DFT results

Crystal	Case	Theory	Remark	Result
Cu in place of one Si atom in the top plane of the Ru/Si-terminated CsCl-type RuSi(110) surface	-	RPBE on rescaled rev-vdW-DF2 geometries	the same calculation in rev-vdW-DF2 missed its lab check on pure metals	substitution energy E_sub (Cu on the Si site, elemental solid reference states) 1.28 eV; impurity segregation energy, E(this site) − E(same site type 4.2 Å deep) -0.11 eV
bare W(110) surface	(cyclopentadienyl)tris(dimethylamido)hafnium adsorbed on a full inhibitor layer of (dimethylamino)trimethylsilane (bound by SiMe3(NMe2) → SiC5H14N* + ½ H2; 2.0 per nm²), surface cell area 1.48 nm²	r2SCAN+rVV10	-	nearest-neighbor distance from the molecule's C to inhibitor H 2.58 Å; height of the precursor Hf atom above the topmost heavy atom of the undisturbed layer 2.7 Å; net QTAIM (Bader) charge of the adsorbed species 0.00 e